First-principles data

| crystal | space group | system | theory | remark | formation energy (EF = Eg/2) [eV] |
|---|---|---|---|---|---|
| MgIn2S4 | Fd-3m | S on In's site, in the growth that favours it most | r2SCAN with HSE06 band edges | further charges may be stable | 2.41 |
| Na₂Se₃ | Pnma | F_Se defect, site 4c at 0.25 0.25 0.84, in the growth that favours it most | r2SCAN with HSE06 band edges | - | 1.36 |
| Bi₂P₄O₁₃ | C2/c | La_Bi defect, in the growth that favours it most | r2SCAN with HSE06 band edges | further charges may be stable | 0.04 |
| Li₂HfO₃ | C2/c | Mg_Li defect, site 4e at 0 0.24 0.25, in the growth that favours it most | r2SCAN with HSE06 band edges | further charges may be stable | -1.51 |